compound & space group & method & remark & result \\
\hline
BaMg2PtAg & I4mm & r2SCAN & - & hyperbolic window width 0.00 eV; interband ε_2 averaged over 800–2500 nm 39 \\
ZnAl₁₄Si & Amm2 & r2SCAN & metallic, and in good metals electrons carry most of the heat & B/G ratio 2.71; longitudinal elastic wave velocity (v_l) 6.58 km s⁻¹; S-wave velocity V_S 3.27 km s⁻¹; Debye sound velocity v_D 3.67 km s⁻¹; T_D 436 K; κ_min 1.2 W/(m K) \\
WNi₃ & Pmmn & r2SCAN & - & ε_2^inter(0.5 eV) 26; ε_2^inter(0.75 eV) 26; ε_2^inter(1 eV) 36; ε_2^inter(1.25 eV) 35; ε_2^inter(1.5 eV) 39; ε_2^inter(2 eV) 38 \\
Rb₃U₂O₇ & Cmcm & r²SCAN+U & - & volume per atom 17.9 Å3/atom \\
CuPdO₃ & P1̄ & r2SCAN & - & m_e* (DOS) 7.2 m₀; effective density of states for electrons at room temperature 4.8e+20 cm⁻³; gap to the next-higher conduction band in the same spin channel 0.53 eV; effective mass of holes 2.5 m₀; hole DOS mass m_dh 5.1 m₀; effective density of states for holes at room temperature 2.9e+20 cm⁻³ \\
La3Y2Ag3 & Immm & r2SCAN & - & formation energy -0.18 eV atom⁻¹ \\
ZrTi4Rh5 & P4/mmm & r2SCAN & - & ρλ figure of merit along the worst transport axis 35.4 ×10⁻¹⁶ Ω m² \\
Y₃BiS₂ & P3̄m1 & r2SCAN & - & ρλ figure of merit along the worst transport axis 52.0 ×10⁻¹⁶ Ω m² \\